First-principles data

C2H6(a) → C2H5(a) + H(a) on the Si-terminated (111) face of CoSi2
functional: rev-vdW-DF2
remark: not checked against measurements
energy of reaction with all species adsorbed separately: -0.14 eV

one Ir atom on free-standing monolayer 1H-TaS2 with one Ta vacancy, at the transition state for passing through
functional: rev-vdW-DF2
ΔE_def(sheet): 0.85 eV

single Ag adatom on free-standing pristine monolayer 1H-MoS2 under 6% biaxial tensile strain, where it lands, in a periodic sheet of 81 atoms
functional: r2SCAN+rVV10
remark: the spin state depends on the k-mesh
HOMO energy relative to the vacuum level on the atom's side: -5.06 eV
lowest unoccupied molecular orbital (LUMO) energy with respect to the vacuum on the atom's side of the sheet: -4.91 eV

OH-terminated amorphous SiO2 (4.1 OH nm⁻²), surface O atom (bonded to Si, and to Si of the adsorbate; 0.4 Å below the adsorbate-free surface's top heavy atom) beside the adsorbed product of the step O-H* + Si(nPr)Cl3 → O-SiCl3* + C3H8, coverage 0.69 per nm²
functional: r2SCAN on r2SCAN+rVV10 geometries
remark: one small patch, and a learned potential made the glass; the surface is metastable, as it has a lower form; the product may have lower forms
initial-state Bader charge of O (no core hole): -1.62 e
Bader charge on O in the core-hole state, including the charge of the hole: -0.90 e

c-In2O3, substitutional N impurity at the O site, charge +3, 2 unpaired electrons, N relaxed off the site, no free-carrier scattering
functional: r2SCAN + T-matrix and Boltzmann transport
remark: this method missed its lab check on dopants that give free carriers; the defect's scattering is probably a little low; leaves out scattering by the defect's spin or reorientation; rough, as an atom is too loosely held to be harmonic
κ_lat(300 K) at a defect concentration of 1×10¹⁷ cm⁻³: 13.4 W m⁻¹ K⁻¹
κ_L at room temperature with 1 × 10¹⁸ defects/cm³: 13.3 W m⁻¹ K⁻¹
κ_lat(300 K) at a defect concentration of 1×10¹⁹ cm⁻³: 12.3 W m⁻¹ K⁻¹
lattice thermal conductivity κ_L (300 K, 1e20 defects/cm³): 8.41 W m⁻¹ K⁻¹

a shorted capacitor of tetragonal (P4mm) PbTiO3 (001) between Pd(001) electrodes, 17 cation planes thick, ending in PbO, fcc Pd strained to fit the film, abrupt single-domain model
functional: HSE06 band edges on the r2SCAN+rVV10 line-up
remark: this method missed its lab check
n-type SBH (polarization away from the interface): 1.93 eV
n-type SBH (polarization into the interface): 1.14 eV
hole barrier height for polarization directed away from the interface: 0.99 eV
hole barrier Φ_h at the interface with positive bound polarization charge: 1.77 eV

Mo(NH2)F3(ad) → Mo(HF)(NH)F2(ad) step on the Mo/N termination of β-Mo2N(001)
functional: optB88-vdW//rev-vdW-DF2
remark: the same calculation in rev-vdW-DF2 missed its lab check; only an estimate, as no saddle converged
intrinsic activation energy of the surface step, from the adsorbed reactant: 2.24 eV

amorphous In-Zn oxide (In:Zn = 1:2), O atom (neighbours Zn at 2.02 Å (which has 5 O), Zn at 2.13 Å (5 O), In at 2.17 Å (5 O), In at 2.19 Å (5 O); 2.45 Å from the defect) at an O vacancy (charge 0; the missing O was bonded to 2 In and 3 Zn; nearest metals Zn at 2.0 Å, In at 2.0 Å, Zn at 2.1 Å, In at 2.2 Å and Zn at 2.5 Å)
functional: r²SCAN
remark: such values missed their lab check; a learned potential made the glass; it may ionize in a larger cell; the sign means little, as η is near 1
electric quadrupole coupling constant C_Q of the O-17 nucleus: 1.62 MHz
asymmetry η_Q of the quadrupole coupling tensor: 0.95

substitutional Mo on the Ta site in amorphous Cu50Ta50, mean over sites
functional: RPBE on r2SCAN geometries
remark: not checked against measurements; a learned potential made the glass; some hops don't start from their lowest state; only 2 sites gave a value; sites were chosen for an easy hop of the host's atom
binding energy to a neighboring Ta vacancy (positive = attractive): -0.34 eV
migration energy for exchange with a neighbouring Ta vacancy: 0.60 eV

pristine amorphous HfO2 surface, reaction Hf(CH3COO)3* + CH3COOH(g) → Hf(CH3COO)4* + H* (on O) at a top Hf atom (originally bonded to 5 O), 1.19 nm² cell
functional: rev-vdW-DF2//r2SCAN+rVV10
remark: not checked against measurements; a state may be metastable; crowded by its periodic images; one patch of a glass that a learned potential made
energy change on ligand uptake: -1.13 eV

reaction Al(CH3CH(CH2)CH3)2(N(CH3)2)* → Al(CH3CH(CH2)CH3)(N(CH3)2)* + CH3CH(CH2)CH3* on Al/Sc-terminated Al3Sc(111)
functional: r2SCAN+rVV10//rev-vdW-DF2
remark: the same calculation in rev-vdW-DF2 missed its lab check
intrinsic activation energy of the surface step, from the adsorbed reactant: 0.52 eV
apparent activation energy relative to the gas-phase reactant: -1.53 eV

bare Ru(0001) surface, ordered monolayer of the sulfonic acid C18H38O3S (R-SO3H → RSO3* + ½ H2, R = octadecyl), 4.54 molecules per nm², 2 per cell
functional: BEEF-vdW on rev-vdW-DF2 geometries
remark: this kind of calculation missed its lab check; such changes were mostly too negative
work function change upon coating: -2.78 eV

a-In-Ga-O (cation ratio In:Ga = 2:1), O atom (bonded to 3 In and 1 Ga; to 4 In and 1 Ga without the defect; 3.21 Å from the defect) at an O vacancy holding two H (charge 0; as two H on metals; the missing O was bonded to 4 In; nearest metals In at 2.1 Å, In at 2.2 Å, In at 2.6 Å, In at 2.6 Å and In at 3.5 Å)
functional: HSE06 on r2SCAN geometries
remark: such values missed their lab check; a learned potential made the glass
electric quadrupole coupling constant C_Q of the O-17 nucleus: 2.05 MHz

interstitial B inside the layer in free-standing monolayer 2H-MoTe2
functional: HSE06
remark: such sites, shapes and spins missed their lab check
M_tot (spin only, q = +1): 0.0 Bohr magnetons
d_min(B–Mo) in charge state +1: 2.05 Å
Bader partial charge on the B atom, cell charge +1: -0.35 e
M_tot (spin only, q = 0): 1 Bohr magnetons
d_min(B–Mo) in charge state 0: 2.11 Å
Bader partial charge on the B atom, cell charge 0: -0.30 e

amorphous phase of InGaZnO4 (3 K/ps quench), O atom (neighbours Ga at 1.83 Å (which has 4 O), Ga at 1.87 Å (3 O), In at 2.19 Å (5 O); 3.03 Å from the defect) at an O vacancy (charge +1; the missing O was bonded to 1 In, 1 Ga and 1 Zn; nearest metals Ga at 1.9 Å, In at 2.1 Å, Zn at 2.2 Å, Ga at 3.6 Å and Ga at 3.7 Å)
functional: HSE06 on r2SCAN geometries
remark: not checked against measurements; a learned potential made the glass; this form is never the stable one in HSE06
oxygen-17 isotropic hyperfine coupling (HFC): -59.3 MHz
principal ¹⁷O HFCC (smallest in magnitude): -49.6 MHz
intermediate-magnitude principal value of the ¹⁷O hyperfine tensor: -49.8 MHz
largest-magnitude ¹⁷O A-tensor principal component: -78.5 MHz

non-crystalline In–Ga–Zn oxide with [In]:[Ga]:[Zn] = 3:1:2, In atom (neighbours O at 2.05, 2.13, 2.17 and 2.18 Å; H at 1.84 Å; nearest metal Zn at 3.05 Å; 1.84 Å from the defect) at an O vacancy holding one H (charge 0; as H on metal; the missing O was bonded to 3 In; nearest metals In at 2.0 Å, In at 2.2 Å, In at 2.4 Å, Zn at 3.4 Å and Zn at 3.5 Å)
functional: HSE06 on r2SCAN geometries
remark: not checked against measurements; a learned potential made the glass; it may ionize in a larger cell; this method's Ga and In couplings were 30 to 70% too small in two measured radicals; the isotropic part lacks core polarization; this form is never the stable one in HSE06
isotropic ¹¹⁵In HFCC: 840 MHz
principal ¹¹⁵In hyperfine coupling constant of least magnitude: 809 MHz
principal ¹¹⁵In hyperfine coupling constant of intermediate magnitude: 809 MHz
largest-magnitude eigenvalue of the In-115 hyperfine matrix: 901 MHz

a free-standing (100) film of 6 cation layers cut from body-centred tetragonal (P42/mnm) GaN, indexed on a 5.5 × 5.5 × 3.2 Å cell, 2×1 cell, with 2 H2O taken up on each face per 35 Å² cell
functional: r2SCAN on r2SCAN+rVV10 geometries
remark: not checked against measurements; sensitive to the arrangement of H
absolute vacuum-level difference between the two surfaces: 0.01 eV

amorphous In-Ga-Zn oxide (In:Ga:Zn = 2:1:1), In atom (bonded to 5 O; to 6 O without the defect; 2.07 Å from the defect) at an O vacancy (charge 0; the missing O was bonded to 1 In, 1 Ga and 1 Zn; nearest metals Zn at 1.5 Å, Ga at 1.7 Å, In at 2.1 Å, Ga at 2.9 Å and Zn at 3.5 Å)
functional: LAK on r2SCAN geometries
remark: such values missed their lab check, which had only other elements; a learned potential made the glass; the sign means little, as η is near 1
¹¹⁵In NQCC (C_Q): -195 MHz

gaseous Co(tmeda)(hfac)2, from the crystal with space group P21/c, 4 formula units per primitive cell
functional: rev-vdW-DF2
μ: 7.78 D
average Co-O bond distance: 2.014 Å
average Co-N bond distance: 2.192 Å

gas-phase protolysis Pt(MeCp)(CH3)3 + CH3OH → Pt(CH3O)(MeCp)(CH3)2 + CH4
functional: ωB97X-D3(BJ)
new Pt–O bond length in the first product: 2.00 Å
Mayer bond order (MBO) of the newly formed Pt–O bond in the first product: 0.70
charge on Pt in the first product from Hirshfeld population analysis: 0.55 e
H-C distance (new bond, second product): 1.10 Å
Mayer bond order of the second product's new hydrogen–carbon bond: 1.00

freestanding (010)-oriented ZrO2 thin film 4 cation layers thick, cut from the ferroelectric orthorhombic Pca2_1 phase, polar axis c, with 2 × (O replaced by 2 F) on each face per 27 Å² cell
functional: r2SCAN+rVV10
remark: not checked against measurements; it may have no barrier to the lower form; only metastable
average metal–fluorine bond distance for F bonded to 2 cations on the side with the lower vacuum level: 2.14 Å
average net charge from Bader partitioning for fluorine bonded to 2 cations at the surface with the lower vacuum energy level: -0.75 e
average metal–oxygen bond distance for O bonded to 4 cations on the side with the lower vacuum level: 2.21 Å
average net charge from Bader partitioning for oxygen bonded to 4 cations at the surface with the lower vacuum energy level: -1.33 e

aqueous Si-Si bond oxidation reaction Si(OH)3-SiH3 + Cl2 (cluster model of silicon), 3 further explicit waters, etchant at 1 mol/L, one-step oxidation
functional: ωB97M-V/SMD//B3LYP-D4
remark: this method missed its lab check
E_el(reactant complex) − E_el(separated reactants): -44.9 kJ/mol
electronic energy of the transition state relative to the separated reactants (2 Si-Cl bonds form, Si-Si breaks and Cl-Cl breaks): 20.1 kJ/mol
E_elec(PC) rel. to isolated reactants: -480.1 kJ/mol

titanium silicide Ti5Si3 (space group P63/mcm), substitutional Ni impurity at the Si site
functional: PBEsol on r2SCAN geometries
remark: not checked against measurements; a lower electronic state may exist
solution energy of Ni relative to bulk Ni and bulk Si: 1.81 eV

the reaction Ru(Me-amd)(CO)2* → Ru(CO)2* + Me-amd* on Al-terminated RuAl(100), Me-amd: N,N'-dimethylacetamidinate
functional: optB88-vdW//rev-vdW-DF2
remark: this method puts whole depositions too far uphill
energy of reaction with all species adsorbed separately: -0.80 eV